First-principles data

| formula | system | theory | remark | E_seg vs. substitutional solute in bulk Mo (E_seg < 0: segregation favored) [eV] |
|---|---|---|---|---|
| Ga at the Σ13 symmetric tilt grain boundary of bcc Mo with boundary plane (510) and tilt axis [001] | most energetically favourable interstice, solute density of one atom per 0.76 nm² | r²SCAN | this method missed its lab check | -0.21 |